{"formula": "pristine rhodium (111) substrate", "case": "N atom (in C2H5N; bonded to 2 C, and to 2 Rh of the surface) of the adsorbed product of the step NMe2* → MeN=CH2* + H* (earlier: NMe2 is adsorbed alone), coverage 1.01 × 10¹⁴ cm⁻²", "xc": "RPBE ΔSCF on r2SCAN+rVV10 geometries", "remark": "its lab check passed, but had no case like this; the product may have lower forms", "core-level N 1s binding energy (from the Fermi level, calibrated to one measured line) [eV]": 398.33}
{"formula": "ferroelectric orthorhombic HfO2", "case": "O_i-Si_Hf complex, charge -2, at a 3-fold site of O, C1 symmetry, local vibrational mode: the highest of 3 found about its light atoms, mainly a stretch of Si-O", "xc": "RPBE at r2SCAN's lattice", "remark": "its lab check passed, but had no case like this", "harmonic wavenumber [cm-1]": 834}
{"formula": "interstitial Na in amorphous Sc2O3", "case": "Fermi level at the middle of the band gap", "xc": "DD-PBE0 on r2SCAN geometries", "remark": "not checked against measurements; a learned potential made the glass", "most stable charge state [e]": 1}
{"formula": "reaction H2* + Cl* → HCl* + H* on Si-terminated C54-TiSi2(111) precovered with 10.3 Cl per nm²", "case": "surface cell area 1.36 nm²", "xc": "rev-vdW-DF2", "remark": "the layer has a lower arrangement that the search missed; the barrier may be far too high, as the path may not begin at the reactant's lowest pose; the surface itself rearranges; may include a further rebuilding of the surface; a lower path, on which other bonds change too, may exist", "H-H distance in the transition state (breaking bond) [Å]": 1.01, "H-Cl distance in the transition state (forming bond) [Å]": 1.55, "magnitude of the transition state's imaginary frequency (rigid slab) [cm-1]": 215, "net Bader charge on the adsorbate in the transition state [e]": -0.59, "zero-point correction to the forward barrier [eV]": 0.00}
{"formula": "low quartz (SiO2)", "case": "Na_i-N_O complex, charge +1, spin 1/2, about C1 symmetry, nucleus: N with 2 Si at 1.72 to 1.73 Å and 1 Na at 2.43 Å, part of the defect and with the most spin", "xc": "r2SCAN on HSE06 geometries", "quadrupole coupling eQVzz/h of ¹⁴N [MHz]": 5.57, "net spin on the atom (in its Voronoi cell) [electrons]": 0.863}
{"formula": "AlN", "case": "Li_Al, spin magnetic moments of 1 and 0 μB in charge states -1 and -2, respectively", "xc": "HISS", "remark": "such values missed their lab check", "relaxation energy (charge -1, from the geometry of charge -2) [eV]": 0.94, "Huang Rhys factor (charge -1, from the geometry of charge -2)": 14, "effective phonon energy (charge -1, along the -1/-2 configuration coordinate) [meV]": 63, "relaxation energy (charge -2, from the geometry of charge -1) [eV]": 1.03, "Huang Rhys factor (charge -2, from the geometry of charge -1)": 13, "effective phonon energy (charge -2, along the -1/-2 configuration coordinate) [meV]": 70}
{"formula": "V_Ga near the HfO2/(0001)-oriented GaN interface", "case": "0.9 Å into the GaN from interface 1 (Ga-face (0001) GaN against HfO2), site bonded to 3 N + 1 O", "xc": "TASK", "remark": "one site in one model; shallow levels aren't counted; the defect moves or rebonds away from this site; includes a wider rearrangement of the stack", "stable charge with the Fermi level at the VBM of GaN [e]": 4, "stable charge with the Fermi level at the CBM of GaN [e]": -3}
{"formula": "ZrHfO4", "sg": "Pc", "case": "W_Hf-Si_Hf complex, polar orthorhombic phase, Hf and Zr in alternate (001) planes, charge +1, spin 1/2, about C1 symmetry, nucleus: O with 1 W at 2.04 Å, 2 Zr at 2.17 to 2.26 Å and 1 Hf at 2.30 Å, 2.04 Å from the atom with the most spin", "xc": "HSE", "isotropic ¹⁷O hyperfine coupling a [MHz]": 0.36, "axial ¹⁷O hyperfine coupling b (A∥ = a + 2b) [MHz]": -5.48, "quadrupole coupling eQVzz/h of ¹⁷O [MHz]": -2.01, "field-gradient asymmetry η": 0.63, "net spin on the atom (in its Voronoi cell) [electrons]": 0.042, "net p spin on the atom (in its PAW sphere) [electrons]": 0.013}